First-principles data

Within LAK on r²SCAN geometries, InP (F-43m) with Cl on 3.12% of the P sites (6.1×10²⁰ cm⁻³) (periodic array of neutral dopants, at the undoped r2SCAN+rVV10 lattice, site symmetry m, no spin-orbit coupling) (remark: not checked against measurements; the host is distorted throughout the cell) is found to have a calculated mean energy of the in-gap impurity band above the valence band maximum of 0.32 eV, a calculated E_min − E_VBM for the impurity band in the gap of 0.23 eV, a calculated upper edge of the dopant-induced band in the gap with respect to the valence-band maximum of 0.36 eV, an occupancy of the in-gap impurity band of 100 %, a Cl character of the in-gap impurity band of 9 % and a projection of the in-gap impurity band onto the atoms adjacent to Cl of 36 %.